First-principles data

An interstitial Zr atom (Zr_i) in diamond cubic Si in #227 (charge +1, spin 3/2, about Td symmetry, nucleus: Si with 4 Si at 2.35 to 2.36 Å, 6.1 Å from the atom with the most spin, mean of 24 alike) was studied in HSE06 (remark: the isotropic part lacks core polarization), where its isotropic ²⁹Si hyperfine coupling a equals -2.52 MHz and its axial ²⁹Si hyperfine coupling b (A∥ = a + 2b) equals -0.27 MHz.

Si-site Cr (Cr_Si) in 4H-SiC (4H polytype, charge 0, spin 1, on the quasi-cubic site of Si, about C3v symmetry, nucleus: Si with 4 C at 1.88 to 1.89 Å, 3.07 Å from the atom with the most spin, mean of 9 alike) was studied in PBEsol on HSE06 geometries (remark: the isotropic part lacks core polarization), where its isotropic ²⁹Si hyperfine coupling a equals -17.7 MHz and its axial ²⁹Si hyperfine coupling b (A∥ = a + 2b) equals -1.17 MHz.